HISS + transition-state theory with r²SCAN prefactors predicts that interstitial H in loosely packed, low-density amorphous InGaZnO4 (5.24 g/cm³) (structure 3, 168 atoms per cell) (remark: a learned potential made the glass; the activation energy is too high, to judge by measurements) has a log10 D (cm²/s) at 100 °C, q = +1 of -19.6, a log10 D (cm²/s) at 200 °C, q = +1 of -15.9, a log10 D (cm²/s) at 300 °C, q = +1 of -13.5 and a log10 D (cm²/s) at 400 °C, q = +1 of -11.8.